Simulation summary

Within DFT-PBEsol, C54 TiGe₂ is found to have a rigidity modulus of 94 GPa and a tensile modulus of 225 GPa.

Within r2SCAN+rVV10, MnFe₂B₄ (Immm, #71) is found to have a rigidity modulus of 173 GPa and a tensile modulus of 419 GPa.